Calculated properties

Ca2Ru4B2Sn3Si in I4mm by PET-OMat-S (machine-learned potential) → Voigt–Reuss–Hill shear modulus 60.70 GPa, Young's modulus (Voigt–Reuss–Hill average) 154.0 GPa, highest Gamma-point phonon wavenumber of the calculated cell 653.9 1/cm, mixing enthalpy with respect to P4/mmm CaRu2BSi2 and P4/mmm CaRu2BSn2 6.639 meV per atom, Poisson's ratio ν_H in the Hill approximation 0.269, polycrystalline P-wave velocity 5.274 km/s
SrInAlS4 in P4/nbm by PET-OMat-S (machine-learned potential) → Voigt–Reuss–Hill shear modulus 16.81 GPa, Young's modulus (Voigt–Reuss–Hill average) 42.84 GPa, stiffness matrix element C11 49.65 GPa, stiffness matrix element C12 18.47 GPa, stiffness matrix element C13 15.39 GPa, stiffness matrix element C33 96.45 GPa
AgCuHgGeTe4 in I-4, Sb substituting for Ge, 1 in 4 by optPBE-vdW → substitution energy E_sub 0.53 eV
Cd5MgTe6 in P-4m2, As_Te (site 1 of 3), on 1 of 12 sublattice sites by r2SCAN → calculated widest DOS gap near the Fermi level E_F 1.241 eV, calculated gap between the highest occupied and lowest unoccupied levels 0.000 eV